Calculations on CaPd2Al3 (No. 191) with r2SCAN yield a superconducting critical temperature T_c at μ* = 0.10 of 0.33 K and a superconducting critical temperature T_c at μ* = 0.16 of 0.00 K. With r2SCAN, we obtain for YScZn2Sn2 (No. 194) a superconducting critical temperature T_c at μ* = 0.10 of 0.00 K and a superconducting critical temperature T_c at μ* = 0.16 of 0.00 K. With PBEsol+SOC, we obtain for CaAu5 (No. 216) a superconducting critical temperature T_c at μ* = 0.10 of 0.27 K and a superconducting critical temperature T_c at μ* = 0.16 of 0.00 K. With PBEsol+SOC, we obtain for In3SbTe2 (IST) (No. 71) a superconducting critical temperature T_c at μ* = 0.10 of 0.49 K and a superconducting critical temperature T_c at μ* = 0.16 of 0.00 K. With r2SCAN, we obtain for Zr3SiC (Cmcm) a superconducting critical temperature T_c at μ* = 0.10 of 0.89 K and a superconducting critical temperature T_c at μ* = 0.16 of 0.11 K. With r2SCAN, we obtain for Fe3AlSi2 (No. 123) a superconducting critical temperature T_c at μ* = 0.10 of 0.00 K and a superconducting critical temperature T_c at μ* = 0.16 of 0.00 K. Calculations on HfZnGaAl (No. 47) with r2SCAN yield a superconducting critical temperature T_c at μ* = 0.10 of 0.00 K and a superconducting critical temperature T_c at μ* = 0.16 of 0.00 K. With PBEsol+SOC, we obtain for YZnSn (No. 194) a superconducting critical temperature T_c at μ* = 0.10 of 0.00 K and a superconducting critical temperature T_c at μ* = 0.16 of 0.00 K. Calculations on CrB-type YGe with r2SCAN yield a superconducting critical temperature T_c at μ* = 0.10 of 0.14 K and a superconducting critical temperature T_c at μ* = 0.16 of 0.00 K. With PBEsol+SOC, we obtain for TaW (No. 11) a superconducting critical temperature T_c at μ* = 0.10 of 0.46 K and a superconducting critical temperature T_c at μ* = 0.16 of 0.00 K. With r2SCAN, we obtain for BaAuSn3 (I4mm) a superconducting critical temperature T_c at μ* = 0.10 of 0.00 K and a superconducting critical temperature T_c at μ* = 0.16 of 0.00 K. Calculations on Cu4Al (No. 198) with r2SCAN yield a superconducting critical temperature T_c at μ* = 0.10 of 0.00 K and a superconducting critical temperature T_c at μ* = 0.16 of 0.00 K. Calculations on SrAu2 (Imma) with r2SCAN yield a superconducting critical temperature T_c at μ* = 0.10 of 0.00 K and a superconducting critical temperature T_c at μ* = 0.16 of 0.00 K. Calculations on NiAs-type PtSn (P63/mmc) with PBEsol+SOC yield a superconducting critical temperature T_c at μ* = 0.10 of 0.25 K and a superconducting critical temperature T_c at μ* = 0.16 of 0.00 K. Calculations on Hf2Se (dihafnium selenide) (No. 194) with r2SCAN yield a superconducting critical temperature T_c at μ* = 0.10 of 0.00 K and a superconducting critical temperature T_c at μ* = 0.16 of 0.00 K. With r2SCAN, we obtain for C15 YIr2 (No. 227) a superconducting critical temperature T_c at μ* = 0.10 of 0.20 K and a superconducting critical temperature T_c at μ* = 0.16 of 0.00 K. With r2SCAN, we obtain for A15 Mo3Sn (No. 223) a superconducting critical temperature T_c at μ* = 0.10 of 2.3 K and a superconducting critical temperature T_c at μ* = 0.16 of 0.60 K. Calculations on BaPtGe (No. 198) with PBEsol+SOC yield a superconducting critical temperature T_c at μ* = 0.10 of 0.00 K and a superconducting critical temperature T_c at μ* = 0.16 of 0.00 K. With r2SCAN, we obtain for Sr2Pd4ZnSi3 (No. 115) a superconducting critical temperature T_c at μ* = 0.10 of 3.5 K and a superconducting critical temperature T_c at μ* = 0.16 of 1.8 K. With r2SCAN, we obtain for Mg2Ni3Ga (No. 166) a superconducting critical temperature T_c at μ* = 0.10 of 0.00 K and a superconducting critical temperature T_c at μ* = 0.16 of 0.00 K. With r2SCAN, we obtain for CsCl-type RuSi (Pm-3m) a superconducting critical temperature T_c at μ* = 0.10 of 0.00 K and a superconducting critical temperature T_c at μ* = 0.16 of 0.00 K. Calculations on TiTaN (P3m1) with r2SCAN yield a superconducting critical temperature T_c at μ* = 0.10 of 0.00 K and a superconducting critical temperature T_c at μ* = 0.16 of 0.00 K. Calculations on NbFeP (No. 62) with r2SCAN yield a superconducting critical temperature T_c at μ* = 0.10 of 0.00 K and a superconducting critical temperature T_c at μ* = 0.16 of 0.00 K. With r2SCAN, we obtain for Ni6BP2 (No. 189) a superconducting critical temperature T_c at μ* = 0.10 of 0.00 K and a superconducting critical temperature T_c at μ* = 0.16 of 0.00 K.